orthorhombic Ag<sub>2</sub>Mg in Cmcm by WC (remark: doubtful: it relaxed to a cell whose proportions differ from the given one's by over 8%; without LO-TO splitting) → highest phonon wavenumber at q = 0 (without LO–TO splitting) 265 cm⁻¹
cubic K<sub>3</sub>PCl<sub>6</sub> in Fm-3m by PBEsol (remark: without LO-TO splitting) → highest phonon wavenumber at q = 0 (without LO–TO splitting) 289 cm⁻¹
tetragonal Ti<sub>2</sub>LaKO<sub>6</sub> in P4/mmm by r²SCAN (remark: without LO-TO splitting) → highest phonon wavenumber at q = 0 (without LO–TO splitting) 746 cm⁻¹
Sn3SSeTe in P3m1 by SevenNet-l3i5 (machine-learned potential) (remark: without LO-TO splitting) → highest phonon wavenumber at q = 0 (without LO–TO splitting) 189 cm⁻¹
tetragonal Al<sub>2</sub>LuYO<sub>6</sub> in I-42m, at 20 gigapascals by r²SCAN (remark: without LO-TO splitting) → highest phonon wavenumber at q = 0 (without LO–TO splitting) 894 cm⁻¹
orthorhombic TiZr<sub>2</sub>Pb<sub>3</sub>O<sub>9</sub> in Amm2 by SevenNet-0 (machine-learned potential) (remark: without LO-TO splitting) → highest phonon wavenumber at q = 0 (without LO–TO splitting) 744 cm⁻¹
tetragonal Si<sub>2</sub>GeSn in P-4m2, (001) biaxial strain, ε = -2% by GFN1-xTB (tight binding) (remark: without LO-TO splitting) → highest phonon wavenumber at q = 0 (without LO–TO splitting) 355 cm⁻¹
B2 ruthenium aluminide, +2% [111] uniaxial strain, lateral dimensions fixed by PBE (remark: without LO-TO splitting) → highest phonon wavenumber at q = 0 (without LO–TO splitting) 306 cm⁻¹
tetragonal CoFeB<sub>2</sub> in I-4m2 by PET-OMat-S (machine-learned potential) (remark: without LO-TO splitting) → highest phonon wavenumber at q = 0 (without LO–TO splitting) 732 cm⁻¹
tetragonal Cd<sub>2</sub>SSe in P-4m2, [100] axis strained uniaxially by +2% by Stillinger-Weber (force field) (remark: without LO-TO splitting) → highest phonon wavenumber at q = 0 (without LO–TO splitting) 367 cm⁻¹
rhombohedral AlTlSSe in R3m by PBEsol (remark: without LO-TO splitting) → highest phonon wavenumber at q = 0 (without LO–TO splitting) 362 cm⁻¹
trigonal TiSiC<sub>2</sub> in P3m1, [0001] axis strained uniaxially by +1% by PBE (remark: without LO-TO splitting) → highest phonon wavenumber at q = 0 (without LO–TO splitting) 711 cm⁻¹